BaSrAg (I4mm); DFT-PBEsol; phonon-limited resistivity at 300 K: 39.1 μΩ cm
InGeSbTe$_{3}$ (P3m1), using the InGeGaTe$_{3}$ cell parameters; DFT-PBEsol; phonon-limited resistivity at 300 K: 34.9 μΩ cm
Zr$_{4}$In$_{2}$BO (P$\bar{3}$m1); DFT-PBEsol; phonon-limited resistivity at 300 K: 47.3 μΩ cm
Zr$_{3}$NbAl$_{2}$C$_{2}$ (P3m1); DFT-PBEsol; phonon-limited resistivity at 300 K: 35.6 μΩ cm
TaVCN (P6$_{3}$mc); DFT-r2SCAN; phonon-limited resistivity at 300 K: 47.1 μΩ cm
BaZnGe3 (I4mm); DFT-PBEsol; phonon-limited resistivity at 300 K: 16.7 μΩ cm
Ti$_{2}$VAlC$_{2}$ (P3m1); DFT-r2SCAN; phonon-limited resistivity at 300 K: 41.5 μΩ cm
TiW (Pmm2); DFT-r2SCAN; phonon-limited resistivity at 300 K: 98.4 μΩ cm
Ag (Fm$\bar{3}$m); DFT-r2SCAN; phonon-limited resistivity at 300 K: 1.8 μΩ cm; vs expt.: resistivity = 1.59 μΩ cm (bulk)
YScPdPt (Amm2); DFT-r2SCAN; phonon-limited resistivity at 300 K: 20.9 μΩ cm
Zr$_{3}$NiAgCuAl$_{3}$ (P$\bar{6}$); DFT-r2SCAN (remark: doubtful); phonon-limited resistivity at 300 K: 98.3 μΩ cm
HfRuIr$_{6}$ (P4/mmm); DFT-r2SCAN; phonon-limited resistivity at 300 K: 16.1 μΩ cm
TaW2Ga (P4/mmm); DFT-r2SCAN; phonon-limited resistivity at 300 K: 32.1 μΩ cm
MgMo$_{2}$Si$_{2}$ (P4/mbm); DFT-PBEsol (remark: doubtful); phonon-limited resistivity at 300 K: 49.1 μΩ cm
MoTa2W3 (Cmm2); DFT-PBEsol; phonon-limited resistivity at 300 K: 6.8 μΩ cm
TiVSi$_{2}$ (Pmc2$_{1}$); DFT-r2SCAN; phonon-limited resistivity at 300 K: 49.9 μΩ cm
Lu$_{3}$Zn$_{2}$Ga (P4/mmm); DFT-r2SCAN; phonon-limited resistivity at 300 K: 28.9 μΩ cm
Ba$_{2}$SrNa (Pmmm), using the Ba$_{2}$SrCa cell parameters; DFT-PBEsol; phonon-limited resistivity at 300 K: 50.9 μΩ cm
LaPt4Pd (F-43m); DFT-PBEsol; phonon-limited resistivity at 300 K: 27.2 μΩ cm
SrZnInAl$_{2}$ (Imm2), using the SrZnInGa$_{2}$ cell parameters; DFT-PBEsol; phonon-limited resistivity at 300 K: 14.3 μΩ cm
Ta$_{2}$RhSi$_{2}$ (P4/mbm); DFT-PBEsol; phonon-limited resistivity at 300 K: 83.5 μΩ cm
V$_{2}$CGe MAX phase; DFT-PBEsol; phonon-limited resistivity at 300 K: 22.7 μΩ cm; vs expt.: resistivity = 36 μΩ cm (300 K)
Y4CNO2 (I4/mmm); DFT-r2SCAN; phonon-limited resistivity at 300 K: 21.5 μΩ cm
TaRu3 (I4/mmm), on the lattice of WRu3; DFT-PBEsol; phonon-limited resistivity at 300 K: 14.0 μΩ cm
Ti$_{2}$Nb$_{4}$N$_{3}$ (Cm); DFT-r2SCAN; phonon-limited resistivity at 300 K: 35.0 μΩ cm
Ta2Nb2CN3 (Pmm2); DFT-r2SCAN; phonon-limited resistivity at 300 K: 38.4 μΩ cm
SrMgIrGa (R3m), using the SrMgNiGa cell parameters; DFT-r2SCAN; phonon-limited resistivity at 300 K: 33.6 μΩ cm
WNbCN (Pmma); DFT-r2SCAN; phonon-limited resistivity at 300 K: 17.3 μΩ cm
Ti$_{3}$HfC$_{2}$N$_{2}$ (Cmmm), using the Ti$_{3}$NbC$_{2}$N$_{2}$ cell parameters; DFT-PBEsol; phonon-limited resistivity at 300 K: 15.8 μΩ cm
LaLuH$_{4}$ (P4/mmm), SL with (m, n) = (1, 1); DFT-PBEsol; phonon-limited resistivity at 300 K: 18.6 μΩ cm
Ag$_{5}$Al (P$\bar{6}$2m); DFT-PBEsol; phonon-limited resistivity at 300 K: 4.9 μΩ cm
YScCuAg (F$\bar{4}$3m); DFT-PBEsol; phonon-limited resistivity at 300 K: 30.4 μΩ cm